When AlAs3Ga3P (Cm) is calculated with DFT-PBE, the mean distance from the As site to its 4 nearest neighbours is 2.478 Å.